Simulation summary

| Formula | Case | Method | Remark | Result |
|---|---|---|---|---|
| the reaction RhO(CH2CHCHCH2)* → Rh(CH2CHCHCH2)* + O* on Rh(100) | - | optB88-vdW//rev-vdW-DF2 | this method puts whole depositions too far uphill | reaction energy with each species adsorbed separately -0.05 eV |
| α-cristobalite SiO2(101) surface with 4.9 single silanol groups/nm² | reaction Si-O-H* + SiH3(NiPr2) → Si-O-SiH3* + HNiPr2 (next cycle's ligand exchange; following O-H* + SiCl4 → O-SiCl3* + HCl and then O-SiCl3* + H2O → O-SiCl2(OH)* + HCl and then O-SiCl2(OH)* + H2O → O-SiCl(OH)2* + HCl and then O-SiCl(OH)2* + H2O → O-Si(OH)3* + HCl; the grafted Si is bonded to one O of the surface), 1.63 nm² supercell | RPBE//r2SCAN+rVV10 | not checked against measurements; the by-product is still bonded | reaction energy ΔE_r before product desorption, referenced to the separated reactants 0.28 eV; desorption energy of the gas-phase product -0.95 eV |
| the reaction CH3F* → CH3* + F* on Co/Si-terminated CoSi2(110) | - | optB88-vdW//rev-vdW-DF2 | not checked against measurements | reaction energy with each species adsorbed separately -1.89 eV |
| elementary step AlClF* → AlCl* + F* at the Al/Ru-terminated (110) surface of RuAl | - | r2SCAN+rVV10//rev-vdW-DF2 | this method puts whole depositions too far uphill; the slab's lower magnetic state isn't used | reaction energy with each species adsorbed separately 0.62 eV |
| hydrogenated amorphous silicon carbide (a-SiC:H, 42 at.% H, Si40C44H60 cell) | reaction Si-C + H2S → Si-SH + H-C of one molecule with one Si-C bond, lowest obtained in a survey of bonds of the same type | r2SCAN on r2SCAN+rVV10 geometries | the same calculation in r2SCAN+rVV10 missed its lab check on reaction energies; the glass is a bond-switching model | ΔE_r with respect to the isolated gas molecule and the empty glass host (exothermic if < 0) -0.71 eV |
| hydroxylated anatase TiO2(001), with 4.7 terminal OH per nm² | reaction (O)2Ti(NMe2)2* + H2O → (O)2Ti(NMe2)(OH)* + HNMe2 (co-reactant's ligand exchange; following O-H* + Ti(NMe2)4 → O-Ti(NMe2)3* + HNMe2 and then O-H* + O-Ti(NMe2)3* → (O)2Ti(NMe2)2* + HNMe2; the grafted Ti is bonded to two O of the surface), 1.28 nm² cell | rev-vdW-DF2//r2SCAN+rVV10 | not checked against measurements; the starting fragment isn't quite the equation's | energy of reaction between isolated reactants and isolated products -0.23 eV; energy of the adsorbed products relative to the separated reactants, before desorption -1.07 eV; desorption energy of the gaseous product 0.84 eV |
| the reaction AlCl3* → AlCl2* + Cl* on Ir(111) precovered with 4.8 AlCl per nm² | 1.03 nm² cell | r2SCAN+rVV10//rev-vdW-DF2 | this method puts whole depositions too far uphill; an adsorbed state may be short-lived | reaction energy with each species adsorbed separately 0.06 eV |
| reaction ZrBr4(a) + H(a) → ZrBr3(a) + HBr(a) on Al-terminated (110) D0₂₃-ZrAl3 | - | RPBE//rev-vdW-DF2 | this method puts whole depositions too far uphill | reaction energy with each species adsorbed separately 1.99 eV |
| AlCl3* + CuCl* → AlCl4* + Cu* on Al/Cu-terminated θ-CuAl2(101) | - | optB88-vdW//rev-vdW-DF2 | this method puts whole depositions too far uphill | reaction energy with each species adsorbed separately 0.33 eV |
| the reaction Pt(CH2CHCH2)* + O* → Pt(CH2CCH2)* + OH* on Pt(111) | - | optB88-vdW//rev-vdW-DF2 | this method puts whole depositions too far uphill | reaction energy with each species adsorbed separately 0.35 eV |
| the reaction Si2H6* + F* → SiH3SiH2* + HF* on Si-terminated tetragonal MoSi2(112) precovered with 14.5 F per nm² | 1.24 nm² cell | optB88-vdW//rev-vdW-DF2 | not checked against measurements; the surface itself rearranges; the layer rearranges into a lower form than its reference; an adsorbed state may be short-lived; the layer rearranges into a higher form than its reference, and a lower one may exist; the layer has a lower arrangement that the search missed; may include a further rebuilding of the surface | reaction energy with each species adsorbed separately 1.36 eV |
| reaction NiCpN* → NiN* + (Cp)* on Al-terminated NiAl(100) | - | rev-vdW-DF2 | this method puts whole depositions too far uphill | reaction energy with each species adsorbed separately -0.25 eV |
| hydroxylated α-Al2O3(0001) surface (15.3 bridging OH nm⁻²) | reaction O-H* + O-Hf(OH)3* → (O)2Hf(OH)2* + H2O (condensation; following O-H* + HfCl4 → O-HfCl3* + HCl and then O-HfCl3* + H2O → O-HfCl2(OH)* + HCl and then O-HfCl2(OH)* + H2O → O-HfCl(OH)2* + HCl and then O-HfCl(OH)2* + H2O → O-Hf(OH)3* + HCl; the grafted Hf is bonded to one O and two OH of the surface), 1.37 nm² surface cell | r2SCAN+rVV10 | not checked against measurements | energy of reaction to the separated products, best of the sites examined 1.10 eV |
| loss of one H atom from adsorbed CH3CH2OH to the Ru(0001) surface, leaving CH3CH2O* and H*, at an oxygen precoverage of 9.8 atoms per nm² | surface cell area 1.02 nm² | optB88-vdW//rev-vdW-DF2 | not checked against measurements | reaction energy with each species adsorbed separately 0.46 eV |
| HCOOH* dissociation to HCO* + OH* on Mo(110) with 2.3 acac/nm² preadsorbed | 1.75 nm² cell, acac: acetylacetonate | r2SCAN+rVV10//rev-vdW-DF2 | not checked against measurements; the layer rearranges into a higher form than its reference, and a lower one may exist; the layer rearranges into a lower form than its reference; the layer has a lower arrangement that the search missed | reaction energy with each species adsorbed separately -1.47 eV |
| Ge(110), with one H on each top Ge atom | etch step (*Ge)(*GeH)2GeCl + Cl2(g) → (*Ge)(*GeH)GeCl2 + *GeHCl (Cl2 breaking the Ge-Ge chain bond), 1.36 nm² cell | RPBE//r2SCAN+rVV10 | not checked against measurements; a ligand bridges two atoms, which the equation doesn't show; other bonds change too | energy of reaction (infinitely separated reactants to product) -0.66 eV |
| the reaction AlH2F* → AlH2* + F* on Al-terminated Ni2Al3(10-11) | - | optB88-vdW//rev-vdW-DF2 | this method puts whole depositions too far uphill | reaction energy with each species adsorbed separately 0.13 eV |
| otherwise H-covered Si(110) | reaction Ga(CH3)2* + H* → GaCH3* + CH4(g) (elimination from an adsorbed fragment; the group's CH3 leaves with the other site's H, and its Ga atom bonds to that site) at two bonded surface atoms (Si-Ga(CH3)2 and Si-H), 1.25 nm² cell | HSE06-D3(BJ)//r2SCAN+rVV10 | not checked against measurements | energy of the separated products relative to the initial state 1.05 eV; energy change to the adsorbed products, before desorption 0.90 eV; desorption energy of the gas-phase product 0.15 eV |
| reaction ZrCpCl* → Zr(Cp)* + Cl* on Si-terminated ZrSi2(021) (axes c < a < b) | - | optB88-vdW//rev-vdW-DF2 | this method puts whole depositions too far uphill | reaction energy with each species adsorbed separately -0.13 eV |
| reaction Cu(Cp)* + H* → Cu* + CpH* on Al/Cu-terminated η2-CuAl(001) (axes b < c < a) | - | r2SCAN+rVV10//rev-vdW-DF2 | this method puts whole depositions too far uphill | reaction energy with each species adsorbed separately 0.16 eV |
| Si0.5Ge0.5(100)-2×1 capped with one F per dimer atom | etch step (*Ge)GeF3 + F(g) → *Ge• + GeF4(g) (F• breaking the last Ge-Ge back bond; once the site has reacted with 2 F2), 1.22 nm² surface cell | r2SCAN+rVV10 | not checked against measurements; one random arrangement of the alloy; other bonds change too | E_rxn, isolated reactants to isolated products -2.67 eV; ΔE from separated reactants to adsorbed products, prior to desorption -3.32 eV; product desorption energy 0.65 eV |
| the reaction MoBr4* + SiH3* → MoBr3* + SiH3Br* on Si-terminated Mo5Si3(110) | - | RPBE//rev-vdW-DF2 | this method puts whole depositions too far uphill | reaction energy with each species adsorbed separately -1.08 eV |
| B-doped silica glass with B/Si = 4/15 (simulated as Si30B8O72) | reaction B-O + HCl → B-Cl + H-O of one molecule with one B-O bond, one typical site, d(B–O) = 1.37 Å, ∠B–O–Si = 131°, attacked B coordination 3 O, leaving O coordination 1 B + 1 Si | rev-vdW-DF2 on r2SCAN+rVV10 geometries | the same calculation in r2SCAN+rVV10 missed its lab check on reaction energies; the glass is a bond-switching model | ΔE_r with respect to the isolated gas molecule and the empty glass host (exothermic if < 0) 0.60 eV |
| SiCl3OC(CH3)(CHC(CH3)(O))* → acac* + SiCl3* step on NiSi(010) (Ni/Si termination, axes b < a < c) | acac: acetylacetonate | optB88-vdW//rev-vdW-DF2 | not checked against measurements; a lower, chelated state may have been missed | reaction energy with each species adsorbed separately -0.99 eV |